Task: estimate the hybrid DFT (HSE06) result for oxygen vacancy near the a-SiO2/a-InGaZnO4 interface (model 2) (4.4 Å deep in the a-InGaZnO4 layer measured from interface 2, bonded to 1 Ga, 1 In and 1 Zn) (remark: one site in one model; a metastable level; the glass itself may hold the carrier; a nearby site is lower; a lower state of another sort isn't counted; this method missed its lab check).
Answer: Et − Ev (+1/0), a-InGaZnO4 2.32 eV, energy from the +1/0 transition level up to the amorphous InGaZnO4 CBM 0.31 eV, Et − Ev (+1/0), a-SiO2 3.06 eV and energy from the +1/0 transition level up to the amorphous SiO2 CBM 4.41 eV